{"formula": "Zr3Ru2Si4", "sg": "C2/m", "case": "neutral H interstitial (H_i), relative to the pure elements, supercell of 27 atoms", "xc": "PBEsol", "E_f [eV]": 0.0}
{"formula": "In2GaAlP4", "sg": "Pc", "case": "neutral In on the P site (In_P) (next to 1 Al, 2 Ga and 1 In), 32 atoms per supercell", "xc": "PBEsol+D3(BJ)", "remark": "doubtful: the moment doesn't fit the electron count, so bands are partly filled on this k-mesh", "calculated HOMO-LUMO energy gap ΔE_HL [eV]": 0.000}